Simulation summary

crystal  space group  system  theory  remark  result
MoWN2  P-3m1  3 + 3 superlattice  DFT-PBE  -  ρ 12.61 g/cm3; mean nearest-neighbor separation 2.175 Å; unit cell dimension a 2.856 Å; c lattice constant 17.22 Å; mean Mo–neighbor distance (6 nearest neighbors) 2.185 Å; mean W–neighbor distance (6 nearest neighbors) 2.186 Å
cubic ScRu3C  Pm-3m, no. 221  -  DFT-PBEsol  doubtful  density of states within about 0.4 eV of the Fermi energy 0.705 states/eV per atom
orthorhombic TiVGe2Si2  F222, no. 22  1/1 superlattice  DFT-r2SCAN  -  formation energy from the elements -0.34 eV per atom
trigonal HgPbMg2Se4  P3m1, no. 156  1/1 superlattice  PET-OMAD-S (machine-learned potential)  -  formation energy from the elements -0.70 eV per atom